Calculated properties

compound, symmetry, functional, electronic density of states N(EF) with SO coupling [per eV per atom]
Mg4Pt2InAl, "P-6m2, hexagonal", r²SCAN, 0.29